DFT results

We ran r2SCAN meta-GGA on LiPaGeS4 (Imma, No. 74) and found that its electron effective mass is 6.80 mₑ.

When K3Ho(PO4)2 (P21/m) is calculated with r2SCAN shifted to the HSE06 gap (remark: 4f levels left out), the direct absorption edge (α = 1 μm⁻¹) is 7.56 eV, the calculated excess of the optical onset over the energy gap is 0.52 eV, the direct absorption edge (α = 10 μm⁻¹) is 7.95 eV, the linear absorption coefficient (direct transitions, 589 nm) is 0.00 per μm and the ideal solar conversion efficiency of a 0.5 micron thick PV cell without phonon-assisted absorption is 0.0 %.

When LaErS3 (Pnma, No. 62) is calculated with r2SCAN meta-GGA, the formation energy is -2.48 eV/atom.

We ran HSE06 hybrid DFT on ZnV2O2F8 (P-1, No. 2) and found that its calculated energy gap is 5.33 eV.

When MgZr(BO3)2 (R-3) is calculated with r2SCAN+SOC, the spin splitting of the valence band is 0.00 meV, the linear-in-k valence-band spin-splitting parameter is 0.00 eV Å, the conduction-band spin splitting Δ_c is 0.00 meV and the spin-splitting coefficient α_CB is 0.00 eV Å.

When SrAu2Zn3 (P6/mmm, No. 191) is calculated with r2SCAN meta-GGA, the ε_2^inter(3 eV) is 5.5 and the ε_2^inter(5 eV) is 5.7.

When MgPd3P2 (C2/m, No. 12) is calculated with r2SCAN meta-GGA, the average Bader volume of Mg is 6.4 Å³, the average Bader volume of Pd is 17.7 Å³ and the average Bader volume of P is 17.4 Å³.

When cerium(IV) molybdate (P-3m1, No. 164) is calculated with r2SCAN+rVV10, the conduction-band density-of-states effective mass is 46 mₑ, the effective density of states in the conduction band at 300 K is 7.8e+21 per cm³, the E_CB2 − E_CB1 is 0.06 eV, the effective mass of a hole (m*_h) is 3.6 mₑ, the hole DOS mass m_dh is 11 mₑ and the N_v at 300 K is 9.4e+20 per cm³.